First-principles data

At the r²SCAN+rVV10 level, a gain peak (mostly the antisymmetric C-H stretch of CH3 bonded to N; the highest in wavenumber of 3 such) in the infrared difference spectrum (after less before, reacting groups only, field normal to the surface, 20 cm-1 line width) of the step O-H* + HfCp(NMe2)3 → O-Hf(NMe2)3* + CpH on α-cristobalite SiO₂(101) slab bearing 4.9 single silanols (≡Si-OH) per square nanometer of surface (1.6 nm² cell) (remark: not checked against measurements; the product may have lower forms) shows an infrared intensity gained (per cell, as that of one line of the same height) of 11 km/mol.